Task: estimate the r2SCAN+rVV10 result for Pca2₁ ZrO2 with 3.12% Be on cation sites, compensated by vacancies on 1.56% of O sites ((001) layer under equibiaxial strain of 0%, one Zr31BeO63 special quasi-random cell, domain-wall-free polarization reversal through the tetragonal phase) (remark: this method missed its lab check; real films switch at far lower fields).
Answer: intrinsic E_c from the steepest slope of the path (forward) 6.3 MV/cm and intrinsic coercive field for backward switching, from the steepest slope of the energy path 15.6 MV/cm

Task: estimate the DFT (LDA) result for polar orthorhombic (Pca21) ZrO2 with Y on 9.38% of the cation sites and V on 9.38% of the cation sites (stress-free, one Zr26Y3V3O64 SQS, homogeneous ferroelectric reversal along the tetragonal-mediated path) (remark: the same calculation in r2SCAN+rVV10 missed its lab check; the polar phase is strongly distorted; real films switch at far lower fields).
Answer: intrinsic E_c from the steepest slope of the path (forward) 9.9 MV/cm and intrinsic coercive field for backward switching, from the steepest slope of the energy path 8.5 MV/cm

Q: What does DFT-r2SCAN give for polar orthorhombic (Pca21) ZrO2 with La on 6.25% of the cation sites and W on 3.12% of the cation sites (stress-free, one Zr29La2WO64 SQS, homogeneous ferroelectric reversal along the tetragonal-mediated path) (remark: the same calculation in r2SCAN+rVV10 missed its lab check; real films switch at far lower fields)?
A: The intrinsic E_c from the steepest slope of the path (forward) is 6.5 MV/cm and the intrinsic coercive field for backward switching, from the steepest slope of the energy path is 7.5 MV/cm.

Q: What does DFT-r2SCAN give for In and Y co-doped wurtzite AlN (12.5% and 12.5% of cation sites, respectively) (fully relaxed, one Al36In6Y6N48 SQS, uniform switching through the layered hexagonal (P6_3/mmc) structure) (remark: the same calculation in r2SCAN+rVV10 missed its lab check; real films switch at far lower fields)?
A: The intrinsic E_c from the steepest slope of the path (forward) is 29.9 MV/cm and the intrinsic coercive field for backward switching, from the steepest slope of the energy path is 29.7 MV/cm.

Task: estimate the r2SCAN+rVV10 result for wz-GaN with a cation-site Lu concentration of 33.3% (Ga32Lu16N48 SQS (one configuration), (0001) film strained biaxially by -1%, homogeneous +P to -P or reverse switching through the layered hexagonal structure) (remark: this method missed its lab check; real films switch at far lower fields).
Answer: intrinsic E_c from the steepest slope of the path (forward) 31.8 MV/cm and intrinsic coercive field for backward switching, from the steepest slope of the energy path 32.0 MV/cm

Q: What does r2SCAN+rVV10 give for tin-doped ZrO2 in the polar Pca2_1 phase, Sn on 6.25% of cation sites ((001) film, -2% biaxial strain, Zr30Sn2O64 SQS cell, homogeneous polarization switching via Pbcm with O crossing the cation planes) (remark: this method missed its lab check; real films switch at far lower fields)?
A: The intrinsic E_c from the steepest slope of the path (forward) is 13.1 MV/cm and the intrinsic coercive field for backward switching, from the steepest slope of the energy path is 13.1 MV/cm.

Q: What does DFT (LDA) give for Pca2₁ Hf0.5Zr0.5O2 with 12.5% Ga on cation sites, compensated by vacancies on 3.12% of O sites ((111) film, +2% biaxial strain, Hf14Zr14Ga4O62 SQS cell, homogeneous polarization switching via Pbcm with O crossing the cation planes) (remark: the same calculation in r2SCAN+rVV10 missed its lab check; the polar phase is strongly distorted; includes an atom's hop to another site; real films switch at far lower fields)?
A: The intrinsic E_c from the steepest slope of the path (forward) is 13.4 MV/cm and the intrinsic coercive field for backward switching, from the steepest slope of the energy path is 11.1 MV/cm.

Q: What does DFT-r2SCAN give for w-ZnO with Li at 8.33% of the metal sites and charge-balancing vacancies at 4.17% of the O sites (fully relaxed, one Zn44Li4O46 SQS, uniform switching through the layered hexagonal (P6_3/mmc) structure) (remark: the same calculation in r2SCAN+rVV10 missed its lab check; real films switch at far lower fields)?
A: The intrinsic E_c from the steepest slope of the path (forward) is 17.0 MV/cm and the intrinsic coercive field for backward switching, from the steepest slope of the energy path is 16.0 MV/cm.

Q: What does DFT-PBEsol give for Na and In co-doped wurtzite ZnO (8.33% and 8.33% of cation sites, respectively) (fully relaxed, one Zn40Na4In4O48 SQS, uniform switching through the layered hexagonal (P6_3/mmc) structure) (remark: the same calculation in r2SCAN+rVV10 missed its lab check; real films switch at far lower fields)?
A: The intrinsic E_c from the steepest slope of the path (forward) is 13.1 MV/cm and the intrinsic coercive field for backward switching, from the steepest slope of the energy path is 11.1 MV/cm.

Q: What does DFT (LDA) give for wz-ZnS with a cation-site Ca concentration of 4.17% (fully relaxed, one Zn46Ca2S48 SQS, uniform switching through the layered hexagonal (P6_3/mmc) structure) (remark: the same calculation in r2SCAN+rVV10 missed its lab check; real films switch at far lower fields)?
A: The intrinsic E_c from the steepest slope of the path (forward) is 36.8 MV/cm and the intrinsic coercive field for backward switching, from the steepest slope of the energy path is 36.4 MV/cm.

Task: estimate the DFT (LDA) result for Pca2₁ HfO2 with 6.25% Lu on cation sites, compensated by vacancies on 1.56% of O sites ((111) film, -2% biaxial strain, Hf30Lu2O63 SQS cell, homogeneous polarization switching via Pbcm with O crossing the cation planes) (remark: the same calculation in r2SCAN+rVV10 missed its lab check; real films switch at far lower fields).
Answer: intrinsic E_c from the steepest slope of the path (forward) 19.1 MV/cm and intrinsic coercive field for backward switching, from the steepest slope of the energy path 20.4 MV/cm

Q: What does r2SCAN+rVV10 give for polar orthorhombic (Pca21) HfO2 with Mg on 3.12% of the cation sites and Mo on 3.12% of the cation sites (zero external stress, one special quasi-random Hf30MgMoO64 cell, domain-wall-free switching with interchange of the spacer and polar layers) (remark: this method missed its lab check; another path to the same state is lower; real films switch at far lower fields)?
A: The intrinsic E_c from the steepest slope of the path (forward) is 13.0 MV/cm and the intrinsic coercive field for backward switching, from the steepest slope of the energy path is 13.1 MV/cm.

Task: estimate the r2SCAN+rVV10 result for cerium-doped Hf0.5Zr0.5O2 in the polar Pca2_1 phase, Ce on 12.5% of cation sites (+2% biaxially strained (111) film, disorder represented by a single Hf14Zr14Ce4O64 SQS, concerted polarization flip, polar and spacer layers exchanging roles) (remark: this method missed its lab check; another path to the same state is lower; real films switch at far lower fields).
Answer: intrinsic E_c from the steepest slope of the path (forward) 10.9 MV/cm and intrinsic coercive field for backward switching, from the steepest slope of the energy path 10.9 MV/cm

Q: What does DFT-r2SCAN give for polar orthorhombic (Pca21) ZrO2 with La on 6.25% of the cation sites and Mo on 3.12% of the cation sites (zero external stress, one special quasi-random Zr29La2MoO64 cell, domain-wall-free switching with interchange of the spacer and polar layers) (remark: the same calculation in r2SCAN+rVV10 missed its lab check; real films switch at far lower fields)?
A: The intrinsic E_c from the steepest slope of the path (forward) is 5.7 MV/cm and the intrinsic coercive field for backward switching, from the steepest slope of the energy path is 5.9 MV/cm.

Task: estimate the DFT-r2SCAN result for Pca21-phase HfO2 with strontium on 3.12% of its cation sites, 1.56% of its O sites vacant to compensate and a further 3.12% vacant without compensation (zero stress, single Hf31SrO61 SQS, homogeneous polarization switching via Pbcm, O ions crossing the cation planes) (remark: the same calculation in r2SCAN+rVV10 missed its lab check; real films switch at far lower fields).
Answer: intrinsic E_c from the steepest slope of the path (forward) 18.9 MV/cm and intrinsic coercive field for backward switching, from the steepest slope of the energy path 17.9 MV/cm

Q: What does DFT (LDA) give for Pca2₁ Hf0.5Zr0.5O2 with 6.25% Lu on cation sites, compensated by vacancies on 1.56% of O sites ((111) layer under equibiaxial strain of -2%, one Hf15Zr15Lu2O63 special quasi-random cell, domain-wall-free polarization reversal through the tetragonal phase) (remark: the same calculation in r2SCAN+rVV10 missed its lab check; real films switch at far lower fields)?
A: The intrinsic E_c from the steepest slope of the path (forward) is 8.2 MV/cm and the intrinsic coercive field for backward switching, from the steepest slope of the energy path is 8.0 MV/cm.

Q: What does DFT-r2SCAN give for wurtzite AlN with Zn on 16.7% of the cation sites and Si on 16.7% of the cation sites ((0001) film at +2% biaxial strain, one quasi-random Al32Zn8Si8N48 cell, uniform polarization reversal through the layered hexagonal structure) (remark: the same calculation in r2SCAN+rVV10 missed its lab check; real films switch at far lower fields)?
A: The intrinsic E_c from the steepest slope of the path (forward) is 35.6 MV/cm and the intrinsic coercive field for backward switching, from the steepest slope of the energy path is 35.5 MV/cm.

Q: What does DFT-r2SCAN give for Pca2₁ Hf0.5Zr0.5O2 with 6.25% Li on cation sites, compensated by vacancies on 4.69% of O sites (stress-free, one Hf15Zr15Li2O61 SQS, homogeneous ferroelectric reversal along the tetragonal-mediated path) (remark: the same calculation in r2SCAN+rVV10 missed its lab check; the polar phase is strongly distorted; real films switch at far lower fields)?
A: The intrinsic E_c from the steepest slope of the path (forward) is 5.3 MV/cm and the intrinsic coercive field for backward switching, from the steepest slope of the energy path is 2.7 MV/cm.